DFT results

Crystal; Space group; Case; Functional; Remark; Result
MgLa2NbO6 (magnesium lanthanum niobium oxide); R-3, no. 148; (11-20) surface, 11.4 Å thin film; SG4; doubtful: it includes the strain energy of another functional's geometry; surface energy per unit area 0.90 J/m^2
V4Mo4Cr intermetallic; I4/mmm, no. 139; (110) surface, 6.4 Å thin film; HSE06; doubtful: it includes the strain energy of another functional's geometry; surface energy per unit area 3.06 J/m^2
CsRb3Pb4Br12; Im-3m; -; SCAN; -; harmonic mean of the directional hole effective masses 0.175 mₑ
InSiTe3; -; sheet; GW (G₀W₀@r2SCAN); -; calculated bandgap energy 2.04 eV
Mg4NbRh5 intermetallic; P4/mmm, no. 123; (101) surface, 12.2 Å thin film; r2SCAN; -; work function Φ 3.73 eV
Mg9In2Sn intermetallic; P4/mmm, no. 123; neutral In monovacancy, 24-atom supercell, elemental reference states; GAM; -; defect formation enthalpy ΔH_f 2.14 eV
Sc3TaNb2C6; C2/m; neutral Nb-on-Sc antisite (site 2 of 2), 36-atom cell, from the pure elements; PBEsol; -; defect formation enthalpy ΔH_f -0.29 eV
TiSi3O8; C2, no. 5; neutral Si monovacancy (site 1 of 2), simulation box of 24 atoms; HSE06; -; "calculated largest energy gap near the Fermi level 2.426 eV; calculated energy gap between occupied and unoccupied states 2.160 eV; total spin moment m_s of the cell 2 Bohr magnetons; largest local magnetic moment (spin contribution) 0.729 Bohr magnetons"
Fe5Ga; C2/m; (110) surface, 10.4 Å film; HISS; -; magnetic moment per atom 2.42 μB per atom
Hg4ZnS5 (mercury zinc sulfide); I-4m2, no. 119; (100) surface, 4.1 Å thin film; HSE12; -; ionization potential (IP) 6.17 eV
MgCdZn2O4; Pmm2; neutral O vacancy (next to 2 Mg and 2 Zn), 32-atom cell, from the pure elements; vdW-DF-cx; doubtful: it includes the strain energy of another functional's geometry; defect formation enthalpy ΔH_f 4.97 eV
SrZnGa; P63/mmc; -; HISS+SOC; -; average DOS within approximately ±0.2 eV of the Fermi level 0.655 states/eV per atom
Hf5ZrVSb2 (hafnium zirconium vanadium antimonide); Amm2, no. 38; -; MACE-MPA-0 (machine-learned potential); -; cell volume per atom 21.3 A^3/atom
HfPt5Pb2; I4/mmm; -; rSCAN; doubtful: it includes the strain energy of another functional's geometry; energy of mixing ΔE_mix (reference states: Hf3Pb and Pt3Pb, both in space group Pm-3m) -193.5 meV atom⁻¹
CrMnAl2 intermetallic; -; (110) surface slab, roughly 10 Å in thickness, outermost Al sites occupied by Cd; r2SCAN; -; average DOS within approximately ±0.2 eV of the Fermi level 0.551 states/eV per atom
Ba2P7I; P21/m; neutral Ba vacancy (next to 1 I and 10 P), 40-atom cell; HSE06; doubtful: the moment doesn't fit the electron count, so bands are partly filled on this k-mesh; "calculated largest energy gap near the Fermi level 1.440 eV; calculated energy gap between occupied and unoccupied states 0.000 eV; total spin moment m_s of the cell 1 Bohr magnetons; largest local magnetic moment (spin contribution) 0.250 Bohr magnetons"